First-principles data

- monoclinic Ga2Ba3Sb4 [C2/m], mobile holes (h⁺): r²SCAN+SOC (remark: The undoped crystal's own electrons and holes change the coefficient by 10 μV/K or more up to 10²⁰ per cm³ at 300 K, up to 10²¹ at 600 K and up to 10²¹ at 900 K, and the second set's often at heavier doping and lower temperature too. Those values, of which some even have their sign reversed, hang on the overlap, and on giving electrons and holes the same relaxation time. r2SCAN can close a real gap. HSE06 gives these bands no gap) thermopower at 900 K for a doping level of 1e+18 cm⁻³ 2 uV/K, thermopower at 900 K for a doping level of 1e+19 cm⁻³ 3 uV/K, thermopower at 900 K for a doping level of 1e+20 cm⁻³ 8 uV/K, thermopower at 900 K for a doping level of 1e+21 cm⁻³ 40 uV/K
- Ge2TeSe [R3m], holes: r²SCAN+SOC (remark: The undoped crystal's own electrons and holes change the coefficient by 10 μV/K or more up to 10¹⁸ per cm³ at 300 K, up to 10¹⁹ at 600 K and up to 10²⁰ at 900 K, and the second set's often at heavier doping and lower temperature too. Those values, of which some even have their sign reversed, hang on the gap, and on giving electrons and holes the same relaxation time. r2SCAN usually makes a gap too narrow. HSE06 gives these bands a gap of 0.30 eV) thermopower at 900 K for a doping level of 1e+18 cm⁻³ -85 uV/K, thermopower at 900 K for a doping level of 1e+19 cm⁻³ -53 uV/K, thermopower at 900 K for a doping level of 1e+20 cm⁻³ 125 uV/K, thermopower at 900 K for a doping level of 1e+21 cm⁻³ 65 uV/K
- monoclinic Sb2S3 [C2/m], n-type carriers: r²SCAN+SOC thermopower at 900 K for a doping level of 1e+18 cm⁻³ -592 uV/K, thermopower at 900 K for a doping level of 1e+19 cm⁻³ -398 uV/K, thermopower at 900 K for a doping level of 1e+20 cm⁻³ -212 uV/K, thermopower at 900 K for a doping level of 1e+21 cm⁻³ -65 uV/K
- AgZn2GaSe4 [Pm], holes: r²SCAN+SOC (remark: The undoped crystal's own electrons and holes change the coefficient by 10 μV/K or more up to 10¹⁹ per cm³ at 300 K, up to 10²⁰ at 600 K and up to 10²⁰ at 900 K, and the second set's often at heavier doping and lower temperature too. Those values, of which some even have their sign reversed, hang on the gap, and on giving electrons and holes the same relaxation time. r2SCAN usually makes a gap too narrow. HSE06 gives these bands a gap of 0.53 eV) thermopower at 900 K for a doping level of 1e+18 cm⁻³ -61 uV/K, thermopower at 900 K for a doping level of 1e+19 cm⁻³ -34 uV/K, thermopower at 900 K for a doping level of 1e+20 cm⁻³ 152 uV/K, thermopower at 900 K for a doping level of 1e+21 cm⁻³ 97 uV/K
- rhombohedral TeSe2 [R-3m], n-type carriers: HSE06+SOC thermopower at 900 K for a doping level of 1e+18 cm⁻³ -80 uV/K, thermopower at 900 K for a doping level of 1e+19 cm⁻³ -153 uV/K, thermopower at 900 K for a doping level of 1e+20 cm⁻³ -124 uV/K
- rhombohedral Sc2C3N6 [R-3c], mobile holes (h⁺): r²SCAN+SOC thermopower at 900 K for a doping level of 1e+18 cm⁻³ 859 uV/K, thermopower at 900 K for a doping level of 1e+19 cm⁻³ 661 uV/K, thermopower at 900 K for a doping level of 1e+20 cm⁻³ 462 uV/K, thermopower at 900 K for a doping level of 1e+21 cm⁻³ 262 uV/K
- rhombohedral BaSr2P2O8 [R-3m], n-type carriers: HSE06+SOC thermopower at 900 K for a doping level of 1e+18 cm⁻³ -670 uV/K, thermopower at 900 K for a doping level of 1e+19 cm⁻³ -473 uV/K, thermopower at 900 K for a doping level of 1e+20 cm⁻³ -289 uV/K, thermopower at 900 K for a doping level of 1e+21 cm⁻³ -136 uV/K
- cubic Al3InAs4 [P-43m], mobile holes (h⁺): HSE06+SOC thermopower at 900 K for a doping level of 1e+18 cm⁻³ 679 uV/K, thermopower at 900 K for a doping level of 1e+19 cm⁻³ 481 uV/K, thermopower at 900 K for a doping level of 1e+20 cm⁻³ 289 uV/K, thermopower at 900 K for a doping level of 1e+21 cm⁻³ 132 uV/K
- trigonal Tb2O2S [P-3m1], n-type carriers: r²SCAN+SOC thermopower at 900 K for a doping level of 1e+18 cm⁻³ -647 uV/K, thermopower at 900 K for a doping level of 1e+19 cm⁻³ -450 uV/K, thermopower at 900 K for a doping level of 1e+20 cm⁻³ -257 uV/K, thermopower at 900 K for a doping level of 1e+21 cm⁻³ -106 uV/K
- orthorhombic Mg3TiO8B2 [Pmc21], mobile holes (h⁺): HSE06+SOC (remark: The holes are so heavy that they may hop rather than move in bands, which the calculation assumes) thermopower at 900 K for a doping level of 1e+18 cm⁻³ 849 uV/K, thermopower at 900 K for a doping level of 1e+19 cm⁻³ 650 uV/K, thermopower at 900 K for a doping level of 1e+20 cm⁻³ 452 uV/K, thermopower at 900 K for a doping level of 1e+21 cm⁻³ 251 uV/K
- monoclinic Zn2P2S6 [C2/m], n-type carriers: r²SCAN+SOC thermopower at 900 K for a doping level of 1e+18 cm⁻³ -632 uV/K, thermopower at 900 K for a doping level of 1e+19 cm⁻³ -438 uV/K, thermopower at 900 K for a doping level of 1e+20 cm⁻³ -272 uV/K, thermopower at 900 K for a doping level of 1e+21 cm⁻³ -162 uV/K
- trigonal Ga3Ca3SbSi2O14 [P321], n-type carriers: HSE06+SOC thermopower at 900 K for a doping level of 1e+18 cm⁻³ -535 uV/K, thermopower at 900 K for a doping level of 1e+19 cm⁻³ -338 uV/K, thermopower at 900 K for a doping level of 1e+20 cm⁻³ -156 uV/K